{"compound": "tetragonal ZnSc2GeN4", "space_group": "I-42m, no. 121", "method": "PBEsol", "bulk elastic modulus [GPa]": 155}
{"compound": "CuNCO", "space_group": "Cmcm", "method": "r²SCAN+rVV10", "bulk elastic modulus [GPa]": 30}
{"compound": "hexagonal Nb2Mn3Pt", "space_group": "P63/mmc, no. 194", "method": "PBEsol", "bulk elastic modulus [GPa]": 270}
{"compound": "Al5P3As2", "space_group": "C2", "method": "r²SCAN", "bulk elastic modulus [GPa]": 85}
{"compound": "tetragonal Rh3Ni3Ru2Al8", "space_group": "P4mm, no. 99", "method": "PET-OMat-S (machine-learned potential)", "bulk elastic modulus [GPa]": 180}
{"compound": "LaRhH6", "space_group": "R-3m", "method": "PBEsol", "bulk elastic modulus [GPa]": 72}
{"compound": "MgIrLi2", "space_group": "F-43m", "method": "r²SCAN", "bulk elastic modulus [GPa]": 68}
{"compound": "rhombohedral Ru3NiCo3", "space_group": "R3m, no. 160", "method": "PET-OMat-S (machine-learned potential)", "bulk elastic modulus [GPa]": 209}
{"compound": "monoclinic K2TlInSb2", "space_group": "Cm, no. 8", "system": "on the lattice of K2AlInSb2", "method": "HSE06", "bulk elastic modulus [GPa]": 27}
{"compound": "Lu4FeMg3", "space_group": "P4/mmm", "system": "on the lattice of Lu4FeZn3", "method": "PBEsol", "bulk elastic modulus [GPa]": 96}
{"compound": "CdHgSe2", "space_group": "P-4m2", "method": "r²SCAN", "bulk elastic modulus [GPa]": 51}
{"compound": "tetragonal CaMgSb2", "space_group": "I4/mmm, no. 139", "method": "PBEsol", "bulk elastic modulus [GPa]": 40}
{"compound": "tetragonal IrCo4Al5", "space_group": "P4/mmm, no. 123", "method": "PET-OMat-S (machine-learned potential)", "bulk elastic modulus [GPa]": 184}
{"compound": "Sc2PtAgAl4", "space_group": "Amm2", "method": "SevenNet-0 (machine-learned potential)", "bulk elastic modulus [GPa]": 95}
{"compound": "hexagonal Zr4C2PSe", "space_group": "P-6m2, no. 187", "system": "on the lattice of Ti4C2PSe", "method": "PBEsol", "bulk elastic modulus [GPa]": 395}
{"compound": "rhombohedral PdIr3GeSi3", "space_group": "R3, no. 146", "method": "PET-OMat-S (machine-learned potential)", "bulk elastic modulus [GPa]": 202}
{"compound": "MgCdSe2", "space_group": "P-4m2", "system": "on the lattice of MgCdS2", "method": "HSE06", "bulk elastic modulus [GPa]": 87}
{"compound": "tetragonal Ir5Au", "space_group": "P4/mmm, no. 123", "method": "optPBE-vdW", "bulk elastic modulus [GPa]": 275}
{"compound": "cubic Zr4Cu3Ni5Sn4", "space_group": "P-43m, no. 215", "method": "PET-OMat-S (machine-learned potential)", "bulk elastic modulus [GPa]": 133}
{"compound": "tetragonal Nb2Rh2GaBi", "space_group": "I-42d, no. 122", "method": "HSE12s", "bulk elastic modulus [GPa]": 174}
{"compound": "orthorhombic LiMnPO", "space_group": "Pmma, no. 51", "method": "MACE-MPA-0 (machine-learned potential)", "bulk elastic modulus [GPa]": 52}
{"compound": "rock-salt neptunium antimonide", "method": "MACE-MPA-0 (machine-learned potential)", "bulk elastic modulus [GPa]": 57}
{"compound": "tetragonal Ba2AgPd3Al4", "space_group": "P-4m2, no. 115", "method": "PET-OMAD-S (machine-learned potential)", "bulk elastic modulus [GPa]": 71}
{"compound": "Ta2MoMn", "space_group": "Fm-3m", "method": "r²SCAN", "bulk elastic modulus [GPa]": 242}
{"compound": "tetragonal HfPt7", "space_group": "I4/mmm, no. 139", "method": "MACE-MPA-0 (machine-learned potential)", "bulk elastic modulus [GPa]": 236}
{"compound": "rhombohedral Sc2InGaO6", "space_group": "R3, no. 146", "method": "MACE-MPA-0 (machine-learned potential)", "bulk elastic modulus [GPa]": 166}
{"compound": "monoclinic CuHgTlTe3", "space_group": "Cm, no. 8", "system": "on the lattice of CuHgInTe3", "method": "r²SCAN", "bulk elastic modulus [GPa]": 47}
{"compound": "orthorhombic Mo2Rh3Co3", "space_group": "Amm2, no. 38", "method": "PET-OMat-S (machine-learned potential)", "bulk elastic modulus [GPa]": 236}
{"compound": "monoclinic Rb2Pb3Te5", "space_group": "C2/m, no. 12", "system": "on the lattice of Rb2Ge3Te5", "method": "PET-MAD-S 1.6 (machine-learned potential)", "bulk elastic modulus [GPa]": 23}
{"compound": "hexagonal cadmium telluride (CdTe)", "space_group": "P6422, no. 181", "experiment": "CdTe (F-43m): bulk modulus 42.1 GPa", "method": "r²SCAN", "bulk elastic modulus [GPa]": 46}
{"compound": "NbW4Mo", "space_group": "C2/m", "method": "MACE-MPA-0 (machine-learned potential)", "bulk elastic modulus [GPa]": 336}
{"compound": "CsBiTe2", "space_group": "R3m", "method": "LDA", "bulk elastic modulus [GPa]": 30}